When CuLuSi [P6<sub>3</sub>/mmc] is calculated with PBEsol+SOC, the density of states within about 0.4 eV of the Fermi level is 0.397 states/eV per atom. We ran TM on CMoNNb [P-6m2] (periodic 4/4 multilayer) and found that its density of states within about 0.4 eV of the Fermi level is 0.508 states/eV per atom. We ran PBEsol on CCrHfN [I-4m2] (periodic 1/1 multilayer) and found that its density of states within about 0.4 eV of the Fermi level is 0.458 states/eV per atom, its spin polarisation near the Fermi level is 37.21 %, its largest spin moment on one atom is 2.409 μB, its magnetocrystalline anisotropy (positive for an easy axis) is -0.028 meV/atom, its magnetocrystalline anisotropy per volume (positive for an easy axis) is -0.442 MJ/m³ and its orbital moment of the most magnetic element is -0.013 μB. When AuIn [P6<sub>3</sub>/mmc] is calculated with MS0, the density of states within about 0.4 eV of the Fermi level is 0.422 states/eV per atom. We ran MVS on 2H-Ag and found that its density of states within about 0.4 eV of the Fermi level is 0.266 states/eV per atom. When NbWC2 [Pmm2] (1 + 1 superlattice) is calculated with LDA, the density of states within about 0.4 eV of the Fermi level is 0.570 states/eV per atom. When CuSF [C2/m] is calculated with SCAN+rVV10, the density of states within about 0.4 eV of the Fermi level is 0.502 states/eV per atom. We ran r2SCAN on As<sub>2</sub>BiIn [R3m] and found that its density of states within about 0.4 eV of the Fermi level is 0.423 states/eV per atom. We ran HISS on CoRu<sub>2</sub>Sc<sub>3</sub> [P4/mmm] and found that its density of states within about 0.4 eV of the Fermi level is 0.372 states/eV per atom. When tetragonal CuLiRu2Sc4 [No. 123] (superlattice with 1/1 periodicity) is calculated with v2-sregTM, the density of states within about 0.4 eV of the Fermi level is 0.596 states/eV per atom. When C<sub>2</sub>Fe<sub>3</sub>Ni<sub>3</sub> [P321] (periodic 1/1 multilayer) is calculated with PBEsol, the density of states within about 0.4 eV of the Fermi level is 0.965 states/eV per atom, the spin polarisation near the Fermi level is -35.96 % and the largest spin moment on one atom is 1.774 μB. When Co<sub>2</sub>MoNb<sub>2</sub>Ti<sub>2</sub>W [Pma2] (periodic 2/2 multilayer) is calculated with PBEsol, the density of states within about 0.4 eV of the Fermi level is 0.915 states/eV per atom.